{"compound": "diamond cubic silicon", "system": "platinum-antimony pair (Pt_Si–Sb_Si), charge 0, spin 1/2, about Cs symmetry, nucleus: Si with 3 Si at 2.33 to 2.35 Å and 1 Sb at 2.53 Å, 4.07 Å from the atom with the most spin", "method": "r²SCAN on HSE06 geometries", "remark": "the isotropic part lacks core polarization", "isotropic HFCC of ²⁹Si [MHz]": -19.1, "silicon-29 dipolar hyperfine coupling constant (A∥ − A_iso)/2 [MHz]": -4.27}
{"compound": "interstitial H in amorphous In-Si oxide (In:Si = 14:1)", "system": "152-atom sample no. 1, Fermi level at the conduction band minimum, against ½H2", "method": "r²SCAN", "remark": "a learned potential made the glass; the activation energy is too high, to judge by measurements on In-Ga-Zn oxides", "formation energy of the most stable site plus percolation barrier for migration, charge +1 [eV]": -0.29}
{"compound": "ordered Ga0.75Al0.25P", "space_group": "No. 215", "system": "interstitial zinc, an ordered alloy", "method": "HSE", "remark": "a further charge may be stable; a lower state may be missing; this method missed its lab check", "most positive thermodynamically stable charge state [e]": 2}
{"compound": "α-cristobalite SiO2(101) surface with 4.9 single silanol groups per nm²", "system": "band of the scissor of SiH2 bonded to Cl and O (one mode per cell) at the reacting site after the step O-SiMe3* + SiH2Cl2 → O-SiH2Cl* + SiMe3Cl (earlier: SiMe3(NMe2) binds at O-H and loses NMe2 as HNMe2), 1.6 nm² cell", "method": "GGA-PBEsol", "remark": "not checked against measurements; the product may have lower forms", "surface-normal component of the infrared intensity per cell [km/mol]": 83}
{"compound": "Si3Ge (P-4m2) with V on 6.25% of the Ge sites (7.5×10²⁰ cm⁻³)", "system": "ordered alloy, periodic array of neutral dopants, at the undoped r2SCAN lattice, no spin-orbit coupling", "method": "HSE06 on r²SCAN geometries", "remark": "not checked against measurements", "calculated mean in-gap impurity-band position ⟨EIB⟩ − E_VBM (majority spin) [eV]": 1.02, "calculated onset of the in-gap majority-spin impurity band (VBM set to zero) [eV]": 0.76, "calculated top of the majority-spin in-gap impurity band relative to the VBM [eV]": 1.17, "occupancy of the majority-spin in-gap impurity band [%]": 0.0, "percentage vanadium character of the dopant-induced in-gap band in the majority spin channel [%]": 74, "total projected weight on V's neighbors of the in-gap impurity states in the majority spin channel [%]": 3}
{"compound": "SiHCl2 adsorbed on the I-precovered (5.6 nm⁻²), Si-terminated (112) surface of tetragonal MoSi2", "system": "1.24 nm² cell", "method": "rev-vdW-DF2", "remark": "the surface itself rearranges; the layer rearranges into a higher form than its reference, and a lower one may exist; the search may have missed a lower arrangement of the layer", "shortest bond from adsorbate Si to surface Si [Å]": 2.37, "Cl-Si bond length of the adsorbed species [Å]": 2.08, "Si-H bond length of the adsorbed species [Å]": 1.49}
{"compound": "fluorinated (001) surface of monoclinic HfO2 with a bridging F coverage of 7.6 nm⁻²", "system": "surface Hf atom (bonded to 4 O and 2 F, and to F of the adsorbate; 1.0 Å below the adsorbate-free surface's top heavy atom) beside intact adsorbed SiF4, coverage 0.95 per nm²", "method": "r²SCAN ΔSCF on r²SCAN+rVV10 geometries", "remark": "its lab check passed, but had no case like this; one of several forms of this termination; the surface is metastable, as it has a lower form; at best metastable, as a reacted form is lower; less sure for a transition metal in a compound", "Hf 4f7/2 chemical shift referenced to the substrate's own Hf 4f7/2 line [eV]": 0.88, "Hf 4f7/2 CLS in the initial-state approximation, relative to the substrate peak [eV]": 0.56, "final-state component of the Hf 4f7/2 CLS (referenced to the substrate line) [eV]": 0.32}
{"compound": "half-monolayer O on Mo(110), (2×1) structure with O in threefold-coordinated hollow sites", "system": "one impact of a neutral 50 eV Ar atom, incident along the normal, aimed at a point 0.1 Å from the middle of the widest gap between the top atoms, on a line that passes 1.57 Å from Mo 0.1 Å below the top and 1.60 Å from Mo 0.1 Å below the top, slab at 0 K, depths below the host's highest atom, negative above it", "method": "r²SCAN molecular dynamics", "remark": "one trajectory, not a mean", "depth of the projectile at t = 0.8 fs [Å]": -3.84, "depth of the projectile at t = 5 fs [Å]": -3.19, "depth of the projectile at t = 9.2 fs [Å]": -2.54, "depth of the projectile at t = 13.4 fs [Å]": -1.89, "depth of the projectile at t = 17.8 fs [Å]": -1.24, "depth of the projectile at t = 22.5 fs [Å]": -0.60}
{"compound": "Ag at the Σ3 symmetric tilt boundary with (112) boundary plane and [1-10] tilt axis in fcc Rh", "system": "one solute atom per 0.71 nm²", "method": "RPBE", "remark": "only its sign in r2SCAN was checked against measurements", "Rice-Wang ΔW_sep per solute, no solute migration to a better surface site after cleavage (< 0 embrittling) [eV]": -0.32}
{"compound": "amorphous InGaZnO4 (cooled at 3 K/ps)", "system": "In atom (neighbours O at 2.05, 2.12, 2.18, 2.19 and 2.22 Å; nearest metal Zn at 3.06 Å; 4.6 Å from the defect) at an O vacancy with one H 2.5 Å away (charge 0; as H on metal; the missing O was bonded to 3 In; the metals nearest to the vacant site are In at 2.1 Å, In at 2.1 Å, In at 2.2 Å, Zn at 2.9 Å and Ga at 3.5 Å)", "method": "LAK on r²SCAN geometries", "remark": "a learned potential made the glass; it may ionize in a larger cell; this form is never the stable one in HSE06", "s contribution to the local spin moment in the PAW sphere [electrons]": 0.005, "atomic p spin population (PAW sphere) [electrons]": 0.004, "d spin density integrated over the atom's PAW sphere [electrons]": 0.001}
{"compound": "a-InGaZnO (In:Ga:Zn = 2:1:1)", "system": "O atom (neighbours Zn at 1.91 Å (which has 3 O), Zn at 1.97 Å (4 O), In at 2.15 Å (5 O), Zn at 2.19 Å (5 O)), defect-free, quenched sample 7, 1 eV broadening, energy scale calibrated to ZnO's measured peak", "method": "LAK with a full core hole on r²SCAN geometries", "remark": "such values missed their lab check; a learned potential made the glass", "X-ray absorption onset E_onset at the O K edge (0.25 Mb criterion) [eV]": 531.85, "absorption-weighted mean photon energy ⟨E⟩ at the O K edge from 528 to 548 eV [eV]": 538.19, "position of the 1st of 3 absorption peaks at the O K edge [eV]": 533.4, "energy position of oxygen K-edge XANES peak 2 of 3 [eV]": 537.8, "oxygen K-edge NEXAFS peak position (3rd peak out of 3) [eV]": 542.1}
{"compound": "Al2O3/GaN(0001) stack", "system": "Ga atom (bonded to 1 H at 1.64 Å and 3 N at 1.94 to 1.97 Å; bonded to the added H; 0.9 Å into the GaN from the interface at the Ga face (0001) of GaN) at an O vacancy with added 2 H (charge 0; 0.7 Å into the amorphous Al2O3 from the interface at the Ga face (0001) of GaN) in a stack", "method": "HSE", "remark": "one small model of the interface; the glass has partly ordered", "ground-state IAO charge of Ga [e]": 0.76}
{"compound": "Al(CH3)3 on the Al-terminated (110) surface of Al3Ti precovered with 17.9 Ti/nm²", "system": "1.4 nm² cell", "method": "rev-vdW-DF2", "remark": "the surface itself rearranges; the program warned about an electronic state; an adsorbed state may be short-lived; it may split as it lands", "ΔWF on adsorption [eV]": -0.31, "highest harmonic wavenumber of the adsorbate [1/cm]": 3023}
{"compound": "gaseous SiF2(NiPr2)", "system": "name: (diisopropylamido)difluorosilicon", "method": "B2GP-PLYP-D3(BJ)//ωB97X-D3(BJ)", "remark": "not checked against measurements; the ion is at best metastable", "IE_ad [eV]": 6.77}
{"compound": "formation of [RuO2(H2PO4)(OH)(H2O)] and H2O from [RuO(OH)4] and H3PO4 in aqueous solution", "system": "ligand, in any protonation state: phosphate", "method": "PBE0-D3(BJ)/SMD//B3LYP-D4 with no outer waters", "remark": "not checked against measurements, and ωB97M-V/SMD's mean absolute error on binding constants is 9.3 log units; a closed shell was kept, though an open one is lower", "base-10 logarithm of the equilibrium constant at 25 °C": -2.2}
{"compound": "Ga2O3 (amorphous)", "system": "Ga atom (bonded to 4 O and 1 H; to 4 O without the defect; 1.78 Å from the defect) at an O vacancy holding one H (charge +1; as H on metal; the missing O was bonded to 3 Ga; nearest metals Ga at 1.8 Å, Ga at 2.2 Å, Ga at 2.3 Å, Ga at 3.1 Å and Ga at 3.6 Å)", "method": "r²SCAN", "remark": "not checked against measurements; a learned potential made the glass; without the cell's charged background, about 0.2 eV higher per unit of positive charge; with the core hole its sign may differ", "initial-state Ga 1s core-level shift (CLS) from the mean Ga binding energy in the defect-free film [eV]": 0.21, "Ga 1s BE shift (initial state only, same atom, defective minus pristine) [eV]": 0.33}